Computed values

the reactant complex of the gas-phase abstraction In(CH3)3 + CH3 → In(CH2)(CH3)2 + CH4 (doublet) was studied in ωB97X-D3(BJ), where its r(C–H) of the scissile bond equals 1.10 Å, its Mayer bond order of the C–H bond broken in the reaction equals 0.95, its C-H bond distance (bond that forms during the reaction) equals 3.58 Å and its Mayer bond order for the carbon–hydrogen bond established in the course of the reaction equals 0.00. Within PBE0-D3(BJ), gaseous SiCl2(CH3)2 is found to have a R(C-H) of 1.09 Å, a R(Si-C) of 1.85 Å and a R(Si-Cl) of 2.06 Å. Within ωB97X-D3(BJ), the gas-phase abstraction Rh(Me-amd)(CO)2 + H → Rh(CH3NC(CH2)NCH3)(CO)2 + H2 (Me-amd: N,N'-dimethylacetamidinate) is found to have an internuclear separation of the reacting C–H bond in the first reactant of 1.10 Å, a Mayer bond order of the reacting C-H bond in the first reactant of 0.94, a net charge on the Rh atom in reactant 1 by Hirshfeld partitioning of 0.22 e and a Hirshfeld charge of the reaction-site C atom in the first reactant of -0.10 e. Within ωB97X-D3(BJ), the abstraction reaction Ga(CH3)3 + H → Ga(CH2)(CH3)2 + H2 in the gas phase is found to have an internuclear separation of the reacting C–H bond in the first reactant of 1.10 Å, a Mayer bond order of the reacting C-H bond in the first reactant of 0.95, a net charge on the Ga atom in reactant 1 by Hirshfeld partitioning of 0.52 e and a Hirshfeld charge of the reaction-site C atom in the first reactant of -0.29 e.